According to r²SCAN, platinum diffusion via vacancies in niobium monocarbide (Fm-3m) (substitutional on the Nb site, paired with V_Nb) (remark: not checked against measurements) has a solute–vacancy binding energy (positive = attractive) of 0.39 eV. At the PBE0-D3(BJ) on r²SCAN+rVV10 geometries level, one He atom in amorphous Na2Si2O5 (at one cell's lowest site, centred 2.87 Å from the nearest atom of the undisturbed glass, closest contact He to Na 2.87 Å) (remark: not checked against measurements; a learned potential made the glass) shows an incorporation energy relative to the isolated gas species (negative if bound) of -0.05 eV. According to B2GP-PLYP-D3(BJ)//ωB97X-D3(BJ), gaseous Mn(EtCp)(OH) (name: (ethylcyclopentadienyl)(hydroxo)manganese) (remark: not checked against measurements; spin-contaminated) has an adiabatic IP of 7.66 eV. According to HSE06 on r²SCAN geometries, the gallium recoil atom in gallium nitride (P63mc) (wurtzite, PKA bonded to 4 N, 192-atom supercell at 0 K, recoil along [-0.7 1 -0.3 0.12], 50° from the nearest bond direction, impact parameter 0.8 Å to the Ga atom 3.1 Å ahead, single trajectory at 35.7 eV recoil energy) (remark: not checked against measurements) has a trajectory's peak potential energy above that of the defect-free crystal of 27.58 eV. At the r²SCAN+rVV10 level, Ru(10-10) slab, initially bare, with N surface coverage of 13.1 atoms per square nanometre (0.92 nm² surface cell) (remark: a rebuilt layer, which a real surface needn't reach; r2SCAN+rVV10's magnetism here may be an artefact) shows a mean Bader charge before modification of surface Ru bonded to 3 N of the added atoms of -0.04 e, an avg. Bader partial charge, surface Ru carrying 3 added N, after modification of 0.77 e, a starting mean length of the surviving Ru–Ru back bonds at surface Ru to which 3 added N will be bonded of 2.631 angstrom and a ⟨d(Ru–Ru)⟩ of the intact back bonds after modification for surface Ru bonded to 3 of the added N atoms of 2.814 angstrom. According to GGA-PBEsol, the band of the umbrella of CH3 bonded to two Al (one mode per cell) at the reacting site after the step O-SiMe3* + Al2Me6 → O-Al2Me5* + SiMe4 (earlier: SiMe3(NMe2) binds at O-H and loses NMe2 as HNMe2) on Q³ α-cristobalite SiO2(101) surface (4.9 SiOH nm⁻²) (cell area 1.6 nm²) (remark: not checked against measurements; the product may have lower forms) has a surface-normal component of the infrared intensity per cell of 7.9 km/mol. At the binary-encounter-Bethe (BEB) theory on G0W0 levels//ωB97X-D3(BJ) level, gaseous GeI (name: iodogermylidyne radical) (remark: this method missed its lab check) shows a total electron ionization (EI) cross-section maximum of 10.3 Å². According to rev-vdW-DF2, the band of the symmetric Mo-O stretch of O bonded to Mo and Zr (one mode per cell) at the reacting site after the step O-H* + MoO2Cl2 → O-MoO2Cl* + HCl on hydroxylated monoclinic ZrO2(-111), with 4.5 bridging OH per nm² (1.3 nm² cell) (remark: the product may have lower forms) has an average bond length for the stretching mode of 1.768 angstrom.